Calculated properties

We ran r2SCAN+rVV10//rev-vdW-DF2 on the reaction B2* → 2 B* on Si-terminated PtSi(011) (axes b < a < c) (remark: not checked against measurements) and found that its reaction energy (each species adsorbed separately) is 0.36 eV.
When silicon-doped InP (F-43m) with a dopant concentration of 6.1×10²⁰ atoms/cm³ (3.12% of the phosphorus replaced) (ordered doping with neutral centers, lattice parameters constrained to undoped r2SCAN+rVV10 values, excluding spin-orbit coupling) is calculated with TASK on r2SCAN geometries (remark: not checked against measurements), the number of free holes per dopant is 1.
When gaseous Ta(NMe2) (name: (dimethylamido)tantalum) is calculated with binary-encounter-Bethe (BEB) theory on Hartree-Fock orbitals with an ωB97M-V threshold (remark: not checked against measurements; its ionization threshold is unsure; Hartree-Fock's electronic state may differ from DFT's), the total electron-impact ionization cross section at 50 eV is 13.8 Å², the total electron-impact ionization cross section at 70 eV is 14.1 Å², the total electron-impact ionization cross section at 100 eV is 13.4 Å², the total electron-impact ionization cross section at 200 eV is 10.3 Å², the total electron-impact ionization cross section at 500 eV is 5.96 Å² and the total electron-impact ionization cross section at 1000 eV is 3.59 Å².
When a freestanding 1.12-nm-thick (10-10)-oriented thin film of Mo1 P1 [P-6m2, #187] (asymmetric slab of 8 atomic layers, ordered N adlayer (9.7 atoms/nm²) on the P-terminated top surface) is calculated with r2SCAN meta-GGA (remark: this method missed its lab check on elements' work functions; the adsorbed layer is unstable against desorbing as molecules), the work function (mean of the top and bottom faces) is 4.65 eV.